Ce2SF4 [R-3m] was studied in r2SCAN+U, where its electrons per atom (filled shells, Ce 5d) equals 1.1, its band centre from the valence band top (filled shells, Ce 5d) equals -5.11 eV, its electrons per atom (filled shells, Ce 4f) equals 1.2, its band centre from the valence band top (filled shells, Ce 4f) equals -0.19 eV, its electrons per atom (filled shells, S 3p) equals 4.8 and its band centre from the valence band top (filled shells, S 3p) equals -1.94 eV. Within r2SCAN+rVV10, orthorhombic cesium nickel platinum selenide (Cs2Ni2PtSe4) [Fmmm, No. 69] is found to have an electrons per atom (filled shells, Se 4p) of 4.6 and a band centre from the valence band top (filled shells, Se 4p) of -3.38 eV. Within r2SCAN+rVV10, monoclinic gold scandium telluride (AuScTe2) [P21/c, No. 14] is found to have an electrons per atom (filled shells, Te 5p) of 4.5 and a band centre from the valence band top (filled shells, Te 5p) of -2.49 eV. Within r2SCAN meta-GGA, monoclinic intermetallic LaAu4In5 [C2/m, No. 12] is found to have an electrons per atom (filled shells, La 5d) of 2.0, a band centre from the Fermi level (filled shells, La 5d) of -2.62 eV, an electrons per atom (filled shells, La 4f) of 0.2, a band centre from the Fermi level (filled shells, La 4f) of -2.03 eV, an electrons per atom (filled shells, Au 5d) of 9.6 and a band centre from the Fermi level (filled shells, Au 5d) of -4.93 eV.